Simulation summary

Compound; Space group; System; Functional; on-site spring constant k_min of silicon in the most compliant direction [eV/Å²]; Si self-force constant in the principal direction of intermediate stiffness [eV/Å²]; Largest eigenvalue of the on-site force-constant matrix of Si [eV/Å²]
alpha-Al2O3; No. 167; silicon interstitial, charge +2; PBEsol; 36.0; 36.4; 36.4